Computed values

Q: What does DD-r²SCANH give for Rb substituting for Cs in CsLiCdTe2 in I-4m2 (1 in every 9 substituted)?
A: The calculated width of the largest electronic gap close to EF is 3.042 eV and the calculated HOMO-LUMO gap is 3.042 eV.